Calculated properties

formula & symmetry & method & energy of formation [eV/atom] \\
\hline
orthorhombic CsPrZnSeS$_{2}$ & Pnma, orthorhombic & r²SCAN+rVV10 & -1.69 \\